Formula  Symmetry  Case  Functional  Remark  Result  experimental value
Cu Σ5(210) with Ag and O  -  -  DFT (PBE)  -  work of separation per unit area 1.70 J/m²; average segregation energy -0.891 eV per solute; segregation energy of the most weakly bound solute -0.553 eV  -
TbNiGa2  Cmcm  -  r2SCAN meta-GGA  -  ΔH_f -0.70 eV per atom  -
NaCl-type lutetium monotelluride  -  (100) face  DFT (PBE)  -  work function φ 3.30 eV  -
ScGaN2  R3m  -  HSE06+D3  -  theoretical direct band gap 3.89 eV; theoretical density 5.18 g/cm³; signed distance to the hull of all other phases (positive above) 342 meV per atom  -
Al4As3P  P3m1  -  HSE06 hybrid DFT  -  theoretical energy band gap 2.35 eV  -
CuScSe₂  No. 156  -  HSE06+D3  -  theoretical direct band gap 2.27 eV; theoretical density 5.49 g/cm³; signed distance to the hull of all other phases (positive above) 16 meV per atom  CuScSe2 (trigonal, P-3): density 5.39 g/cm³ (X-ray)
cobalt monoboride  No. 63  -  r2SCAN meta-GGA  -  ΔH_f -0.27 eV per atom  -
hafnium disulfide  No. 194  -  HSE06 hybrid DFT  -  theoretical energy band gap 0.91 eV  HfS2 (phase not stated): band gap 1.96 eV (single crystal, 298 K, indirect, E perpendicular to c, optical transmission)
diamond (C) containing 10^17.5 B atoms/cm³, synthesized in 10^−1 bar of hydrogen at 800 °C and subsequently heat-treated at 600 °C  -  -  Ours   (r²SCAN)  hydrogen from H2 or its compound with the anion, whichever gives it the lower chemical potential; in holes, at the solubility limit  log10 of the doping limit in cm⁻³ 17.08  -
AgLaSi  No. 109  -  r²SCAN+rVV10  -  mean atomic volume 23.6 Å³ per atom  -
Ir₆P  No. 123  -  DFT (PBE)  -  ΔH_f -0.04 eV per atom  -
AlCu₂  No. 139  (110) face  RPBE  on (110), nearest to Cu  activation barrier E_a for dissociating gaseous H₂ on the surface, calculated with the RPBE functional 0.93 eV; H₂ dissociation TS energy (RPBE) 0.93 eV; final-state energy E_FS for H₂ dissociation (adjacent fragments, RPBE) 0.20 eV  -
AlHg₂O₆Ta  No. 148  -  r²SCAN+rVV10  -  ΔH_f -2.08 eV per atom  -
ThTeF2  Pmmn  gap: HSE06, wavelength: 589, thickness: 500  an independent-particle absorption spectrum with spin-orbit coupling (PBE, with HSE06's shift)  -  theoretical absorption onset offset E_onset − E_g including SOC 0.09 eV; spread in the absorption edge across light polarizations with SOC 0.07 eV; linear absorption coefficient at a wavelength of 589 nm including spin-orbit effects 5.79 per μm; maximum theoretical photovoltaic efficiency of a 500 nm thick absorber layer including spin-orbit coupling 22.3 %; refractive index at 589 nm including spin-orbit coupling 3.33; SOC-included refractive-index anisotropy Δn at 589 nm 0.796  -
Si: silicon with 1 Pt and 3 H added, in charge state +1, structure b82d60  -  -  r2SCAN meta-GGA  -  energy referenced to the starting point -0.42 eV  -
MgRu₂Sn  No. 225  -  r2SCAN meta-GGA  -  theoretical energy band gap 0.00 eV  -